## periclase (MgO), (Ga_Mg + Ti_Mg) complex, -1 charge state, total spin 1, close to C2v
hybrid DFT (HSE06) results
net spin on all the Ga atoms: -0.01 electrons
net spin on all the Mg atoms: 0.08 electrons
net spin on all the O atoms: 0.24 electrons
net spin on all the Ti atoms: 1.69 electrons

## beta-Ga2O3 in C2/m, Li on Ga's site, charge -1, spin 1/2, on the Ga site with 4 O at a mean 1.84 Å, about Cs symmetry
DD-PBE0 on HSE06 geometries results
net spin on all the Ga atoms: -0.02 electrons
net spin on all the Li atoms: 0.00 electrons
net spin on all the O atoms: 1.02 electrons

## InGaZnO4 in P2/m, Rh_Ga, Ga/Zn row ordering, q = 0, S = 1, near-Cs symmetry
PBEsol on HSE06 geometries results
net spin on all the Ga atoms: 0.02 electrons
net spin on all the In atoms: 0.00 electrons
net spin on all the O atoms: 0.59 electrons
net spin on all the Rh atoms: 1.33 electrons
net spin on all the Zn atoms: 0.05 electrons

## wurtzite GaN in P63mc, Mg on Ga's site next to Zn on Ga's site, charge -1, spin 1/2, about C1 symmetry
r2SCAN on HSE06 geometries results
net spin on all the Ga atoms: -0.02 electrons
net spin on all the Mg atoms: 0.01 electrons
net spin on all the N atoms: 0.96 electrons
net spin on all the Zn atoms: 0.05 electrons

## zinc-blende GaP, (Te_P + V_Ga) complex, q = -1, S = 1/2, approximate Cs symmetry
r2SCAN on HSE06 geometries results
net spin on all the Ga atoms: 0.07 electrons
net spin on all the P atoms: 0.92 electrons
net spin on all the Te atoms: 0.01 electrons

## α-quartz SiO2 in P3221, Ga on Si's site next to interstitial K, charge +1, spin 1/2, about C1 symmetry
PBEsol on HSE06 geometries results
remark: HSE06, which gave the structure, may spread the hole too far
net spin on all the Ga atoms: -0.01 electrons
net spin on all the K atoms: 0.00 electrons
net spin on all the O atoms: 1.01 electrons
net spin on all the Si atoms: -0.01 electrons

## monoclinic ZrO2 in P2_1/c, (Ga_Zr + Ti_Zr) complex, charge state 0, total spin 1/2, approximate point group C1
DD-PBE0 on HSE06 geometries results
remark: a lower, rearranged state exists
net spin on all the Ga atoms: 0.00 electrons
net spin on all the O atoms: 1.05 electrons
net spin on all the Ti atoms: -0.04 electrons
net spin on all the Zr atoms: -0.01 electrons